## MoOCl₄* + B* -> MoOCl₃* + BCl* on Mo (110)
rev-vdW-DF2 results
remark: this method missed its lab check; the barrier may be far too high, as the path may not begin at the reactant's lowest pose
ΔE‡ from the separately adsorbed reactants: 0.74 eV